Computed values

With DFT (LDA), we obtain for tin-doped o-Hf0.5Zr0.5O2 (Pbcn), dopant content 37.5% of cation sites (relaxed lattice parameters and positions (zero stress), one Sn12Hf10Zr10O64 SQS, no configurational averaging) (remark: not checked against measurements; the monoclinic phase is strongly distorted) an energy relative to the m-phase of 31.8 meV per formula unit.
With HSE06 on r2SCAN+rVV10 geometries, we obtain for tetragonal (P42/nmc) HfO2 with Si on 12.5% of the cation sites, the dopants occupying adjacent cation planes in turn, normal to the b axis of the polar phase (Hf28Si4O64 periodic cell, no epitaxial constraint, relaxed lattice) (remark: the same calculation in r2SCAN+rVV10 missed its lab check; the monoclinic phase is strongly distorted) an energy relative to the m-phase of 14.6 meV per formula unit.
With DFT-PBEsol, we obtain for P42/nmc tetragonal ZrO2 containing 18.8% germanium on the metal sites (relaxed lattice parameters and positions (zero stress), one Zr26Ge6O64 SQS, no configurational averaging) (remark: the same calculation in r2SCAN+rVV10 missed its lab check; the monoclinic phase is strongly distorted) an energy relative to the m-phase of -4.9 meV per formula unit.
With HSE06 on r2SCAN+rVV10 geometries, we obtain for antipolar orthorhombic (Pbca) HfO2 with Si on 18.8% of the cation sites (stress-free, one quasi-random Hf26Si6O64 cell) (remark: not checked against measurements; the monoclinic phase is strongly distorted) an energy relative to the m-phase of 111.2 meV per formula unit.
With r2SCAN+rVV10, we obtain for (Ga, Nb):ZrO2, antipolar orthorhombic Pbca, Ga/(all cations) = 12.5%, Nb/(all cations) = 12.5% (relaxed lattice parameters and positions (zero stress), one Zr24Ga4Nb4O64 SQS, no configurational averaging) (remark: not checked against measurements) an energy relative to the m-phase of 53.9 meV per formula unit.
Calculations on antipolar orthorhombic (Pbca) ZrO2 doped with 37.5 cat.% Ti (relaxed lattice parameters and positions (zero stress), one Zr20Ti12O64 SQS, no configurational averaging) with r2SCAN+rVV10 (remark: not checked against measurements) yield an energy relative to the m-phase of 60.4 meV per formula unit.
With DFT-PBEsol, we obtain for antipolar orthorhombic ZrO2 (space group Pbca) in which germanium substitutes for 12.5% of the cations by filling consecutive cation layers one at a time (layers normal to b of the polar phase) (Zr28Ge4O64 periodic cell, no epitaxial constraint, relaxed lattice) (remark: not checked against measurements; the monoclinic phase is strongly distorted) an energy relative to the m-phase of 86.0 meV per formula unit.
Calculations on antipolar orthorhombic (Pbca) ZrO2 with Si on 12.5% of the cation sites, with the dopants clustered on neighbouring sites (stress-free, Zr28Si4O64 cell) with DFT-r2SCAN (remark: not checked against measurements; the monoclinic phase is strongly distorted) yield an energy relative to the m-phase of 99.9 meV per formula unit.
Calculations on P42/nmc tetragonal ZrO2 containing 12.5% germanium on the metal sites (relaxed lattice parameters and positions (zero stress), one Zr28Ge4O64 SQS, no configurational averaging) with DFT-r2SCAN (remark: the same calculation in r2SCAN+rVV10 missed its lab check; the monoclinic phase is strongly distorted; the tetragonal cell is distorted, and is tetragonal only on average) yield an energy relative to the m-phase of 1.3 meV per formula unit.
With HSE06 on r2SCAN+rVV10 geometries, we obtain for antipolar orthorhombic (Pbca) ZrO2 with Gd on 12.5% of the cation sites, Ce on 6.25% of the cation sites and compensating vacancies on 3.12% of the O sites (stress-free, one quasi-random Zr26Gd4Ce2O62 cell) (remark: not checked against measurements; the antipolar phase is strongly distorted) an energy relative to the m-phase of 23.2 meV per formula unit.
With r2SCAN+rVV10, we obtain for antipolar orthorhombic (Pbca) ZrO2 doped with 18.8 cat.% Si (relaxed lattice parameters and positions (zero stress), one Zr26Si6O64 SQS, no configurational averaging) (remark: not checked against measurements; the monoclinic phase is strongly distorted; a more distorted form of the stress-free monoclinic phase is lower) an energy relative to the m-phase of 137.8 meV per formula unit.
Calculations on P42/nmc tetragonal HfO2 containing 18.8% germanium on the metal sites (relaxed lattice parameters and positions (zero stress), one Hf26Ge6O64 SQS, no configurational averaging) with DFT-r2SCAN (remark: the same calculation in r2SCAN+rVV10 missed its lab check; the monoclinic phase is strongly distorted; the tetragonal cell is distorted, and is tetragonal only on average) yield an energy relative to the m-phase of 21.4 meV per formula unit.
Calculations on antipolar orthorhombic (Pbca) HfO2 doped with 12.5 cat.% Si (relaxed lattice parameters and positions (zero stress), one Hf28Si4O64 SQS, no configurational averaging) with DFT (LDA) (remark: not checked against measurements; the monoclinic phase is strongly distorted) yield an energy relative to the m-phase of 91.3 meV per formula unit.
Calculations on tetragonal (P42/nmc) Hf0.5Zr0.5O2 with Si on 18.8% of the cation sites (stress-free, one quasi-random Hf13Zr13Si6O64 cell) with DFT-PBEsol (remark: the same calculation in r2SCAN+rVV10 missed its lab check; the monoclinic phase is strongly distorted; the tetragonal cell is distorted, and is tetragonal only on average) yield an energy relative to the m-phase of -17.6 meV per formula unit.
With DFT (LDA), we obtain for tetragonal Hf0.5Zr0.5O2 in P42/nmc with P at 12.5% of the cation sites and cation vacancies at 3.12% of the cation sites for charge neutrality (relaxed lattice parameters and positions (zero stress), one Zr14Hf13P4O64 SQS, no configurational averaging) (remark: the same calculation in r2SCAN+rVV10 missed its lab check; the tetragonal cell is distorted, and is tetragonal only on average) an energy relative to the m-phase of -46.4 meV per formula unit.
Calculations on tetragonal (P42/nmc) HfO2 with Ge on 25% of the cation sites (stress-free, one quasi-random Hf24Ge8O64 cell) with HSE06 on r2SCAN+rVV10 geometries (remark: the same calculation in r2SCAN+rVV10 missed its lab check; the monoclinic phase is strongly distorted; the tetragonal cell is distorted, and is tetragonal only on average) yield an energy relative to the m-phase of 12.4 meV per formula unit.
Calculations on antipolar orthorhombic (Pbca) HfO2 with Ti on 37.5% of the cation sites (stress-free, one quasi-random Hf20Ti12O64 cell) with DFT (LDA) (remark: not checked against measurements) yield an energy relative to the m-phase of 67.9 meV per formula unit.